First-principles data

RPBE predicts that the (110) surface of rock-salt ScN (Fm-3m) (9.6 Å film) (remark: doubtful: it includes the strain energy of another functional's geometry) has a surface energy of 2.39 J/m2.